Simulation summary

Within r2SCAN+rVV10, a surface Zr atom (bonded to 6 O, and to N of the adsorbate; 1.5 Å below the adsorbate-free surface's top heavy atom) beside intact adsorbed pyridine on hydroxylated monoclinic ZrO2(-111), with 4.5 bridging OH per nm² (coverage 0.75 per nm²) is found to have a shortest bond length Zr-O of 2.05 Å, a longest bond length Zr-O of 2.34 Å and a bond length Zr-N (to the adsorbate) of 2.51 Å.